First-principles data

CdBe₄Te₅ (I4̄m2, #119), (100) slab, CdBe₄Te₅-terminated, with CdBe₄Te₅ beneath, from the bulk band edges | HSE06 | conduction band minimum below the vacuum level: 2.98 eV
MoTe2 (Cmce), (001) surface, ending in Te over Mo, pattern: 1 of 2 that end so | r2SCAN+rVV10 | cleavage energy per unit area: 21.6 meV Å⁻² | half the trace of the surface stress tensor (tensile positive): 0.1 N/m